Computed values

| formula | symmetry | system | functional | result |
|---|---|---|---|---|
| Cl2 Eu2 F1 H1 | P2$_1$/m | superlattice period 2 + 2 | HSEsol | theoretical band gap 2.41 eV |
| Rb$_2$CuAuC$_4$ (rubidium copper gold carbide) | P4/mmm | superlattice period 2 + 2 | N12-SX | 50th-percentile optical transition energy 6.105 eV |
| B1 Se1 | - | two-dimensional structure, bilayer, one layer rotated by 180°, Se at the hollow site | N12-SX | ionization potential (IP) 5.86 eV |
| Nb3V3Ru2 | C2/m | 2 + 2 superlattice | PBEsol | electronic density of states near the Fermi level (within about 0.4 eV) 0.722 states/eV per atom |
| ordered Cs$_{0.5}$Rb$_{0.5}$HTe | P2$_1$/m | superlattice period 2 + 2 | TM | orientationally averaged effective hole mass (harmonic average) 0.701 m_e |
| Zr6Ge2N | P-31m | - | HSE06 | volume 20.3 Å^3/atom |
| ordered MgSn$_{0.5}$Ge$_{0.5}$O$_3$ | C2/m | superlattice period 1 + 1 | MS0 | effective mass of electrons 0.28 m_e |
| ordered Hf$_{0.5}$Ti$_{0.5}$Cr$_2$ | Pmma | superlattice period 2 + 2 | PET-OMat-S (machine-learned potential) | bulk modulus K 194 GPa |